When monoclinic Cu2ZnGa2Se3S2 in Cm is calculated with LDA, the electron band mass is 0.07 mₑ.
We ran PBEsol on the (110) cubic HfRhNiSn surface in F-43m (4.5 Å thick layer) and found that its E_vac − E_F is 4.2 eV.
We ran PBEsol on the (100) tetragonal Ta2NbW5 surface in I4/mmm (6.8 Å thick layer) and found that its E_vac − E_F is 4.8 eV.
We ran LDA on Ti substituting for Hf (site 2 of 2) in Hf2Zr2WC5 in R3m (16.7% Ti) (remark: doubtful: the cells may differ in a second way, such as a distortion that only some of them made, so their differences needn't come from the stated change) and found that its density of states within about 0.4 eV of the Fermi energy is 0.229 states/eV per atom.
When neutral interstitial C in hexagonal Hf3C2Sb in P6_3/mmc (vs. pure elements, 36 atoms/cell) is calculated with PET-OMat-S (machine-learned potential), the energy of formation is 2.1 eV.
We ran PBEsol+SOC on Hf substituting for Cu in B2 PdCu in Pm-3m (25% Hf) (remark: doubtful: the average over energy may be far from the value at the Fermi level itself, and can even change the other way) and found that its density of states within about 0.4 eV of the Fermi energy is 0.390 states/eV per atom.
When the (110) tetragonal RhPt surface in I4_1/amd (9.5 Å thick layer) is calculated with r²SCAN, the E_surf is 2.3 J m-2.
We ran PET-OMat-S (machine-learned potential) on a neutral missing Au atom in cubic Au3In in Pm-3m (32-site supercell, μ_Au at the Au-rich limit) and found that its energy of formation is 0.0 eV.
When Fe substituting for Co (next to 9 Co and 3 Ru) in trigonal Ru2Co5Ni3 in P3m1 (20% Fe-doped) is calculated with PBEsol, the cell length a is 2.535 Å, the lattice parameter c is 19.92 Å, the average distance from the dopant site to its 12 nearest neighbors is 2.487 Å and the volume change per atom is -0.259 %.
When Lu substituting for La in tetragonal La2Au2Ga in P4/mbm (1/12 substitution) is calculated with r²SCAN, the cell length a is 8.007 Å, the lattice parameter c is 3.972 Å, the average distance from the dopant site to its 10 nearest neighbors is 3.156 Å and the volume change per atom is -1.418 %.
When the (110) surface of ZrTaIr2 in P4/mmm (10.5 Å film) is calculated with PBEsol, the E_surf is 2.6 J m-2.
When the (110) cubic ScRuNiZn surface in F-43m (8.6 Å thick layer) is calculated with r²SCAN, the E_vac − E_F is 4.0 eV.